FeCoPdPtB4 (P1), 2 + 2 superlattice | DFT (LDA) | density 10.77 g/cm³ | mean distance to the nearest neighbour 1.954 Å | lattice constant a 3.885 Å | lattice constant b 6.021 Å | lattice constant c 6.057 Å | mean distance from Pt to its 4 nearest neighbours 2.210 Å
CdCl$_{2}$, isolated sheet, two layers, turned 180°, Cl over Cd | LDA (VWN) | calculated band gap 3.4 eV
rhombohedral Hf$_{2}$ZrSnH$_{8}$ (R$\bar{3}$m), 1 + 1 superlattice | PET-MAD-S 1.6 (machine-learned potential) | volume 10 Å³/atom
ZrNbCN (Pmm2), 2 + 2 superlattice | PET-OMat-S (machine-learned potential) | volume 12 Å³/atom
cristobalite-like GeSe2 (I-42d) | PET-OMat-S (machine-learned potential) | energy of formation -0.3 eV/atom; vs measured: GeSe2 (phase not stated): formation enthalpy = -93.2 kJ/mol (single crystal, 298.15 K, mean of two discrepant calorimetric methods, uncertainty 12 kJ/mol, fluorine combustion)
tetragonal KLaTiRuO$_{6}$ (P4/mmm), 2 + 2 superlattice | MACE-MPA-0 (machine-learned potential) | bulk modulus 172 GPa
Li2Mg2BiAs (P4mm), 1 + 1 superlattice | PET-OMat-S (machine-learned potential) | shear modulus (Hill average) 24.09 GPa | Young's modulus (Hill average) 60.55 GPa | highest zone-centre vibration of the computed cell 367.1 cm⁻¹
monoclinic Zr$_{4}$CN$_{3}$ (C2/m) | optB86b-vdW | density of states within about 0.4 eV of the Fermi level 0.295 states/eV per atom
orthorhombic ordered NbAs$_{0.5}$P$_{0.5}$ (Pmn2$_{1}$), 2 + 2 superlattice | MACE-MPA-0 (machine-learned potential) | volume 16 Å³/atom
MoSSe, isolated sheet, two layers, parallel, Se over Mo | PBE+D3(BJ) (remark: doubtful) | ionization energy 5.8 eV
CdHg2Zn3Se3S3 (Cm), 1 + 1 superlattice | Stillinger-Weber (force field) | bulk modulus 69 GPa
HfSTe, isolated sheet | PBE+D3(BJ) | work function 4.7 eV
Hf3CN (R32) | LAK | calculated band gap 0.0 eV
Ag5CuInSn (Pm), 2 + 2 superlattice | DFT-PBE | density of states within about 0.4 eV of the Fermi level 0.285 states/eV per atom
hexagonal EuGe$_{2}$ (P6/mmm) | PW91 (remark: doubtful) | density of states within about 0.4 eV of the Fermi level 0.417 states/eV per atom | spin polarisation near the Fermi level 16.61 %
LaYAl2O6 (R32), 1 + 1 superlattice | BLYP | volume 11 Å³/atom
trigonal ordered Cd$_{0.5}$Zn$_{0.5}$S (P3m1) | DFT-PBEsol | lattice constant a 3.932 Å | lattice constant c 6.519 Å | density 4.602 g/cm³ | mean distance to the nearest neighbour 2.371 Å | mean distance from Cd to its 4 nearest neighbours 2.486 Å
monoclinic SnPtSe$_{2}$S$_{2}$ (Cm), 1 + 1 superlattice | DFT-PBEsol | calculated band gap 0.3 eV
Al2GaSb3 (I-4m2) | MACE-MPA-0 (machine-learned potential) | volume 30 Å³/atom
CuPt-ordered Ga2SbAs (R3m) | DFT (LDA) | density of states within about 0.4 eV of the Fermi level 0.054 states/eV per atom
HfZrC2 (C2/m) | DFT-PBEsol | density 9.773 g/cm³ | mean distance to the nearest neighbour 2.314 Å | lattice constant a 10.88 Å | lattice constant b 3.280 Å | lattice constant c 5.681 Å | β of the conventional cell 100.0 °
β-SrSi$_{2}$ (I4$_{1}$/amd) | DFT-PBEsol | density of states within about 0.4 eV of the Fermi level 0.278 states/eV per atom
monoclinic ordered In$_{0.5}$Ga$_{0.5}$N (Cm) | DFT (r2SCAN) | hole mass (harmonic mean over directions) 0.223 m_e
Co6AgIr (P-6m2), 1 + 1 superlattice | DFT (r2SCAN) | density of states within about 0.4 eV of the Fermi level 0.780 states/eV per atom | spin polarisation near the Fermi level -58.67 % | largest spin moment on one atom 1.965 μB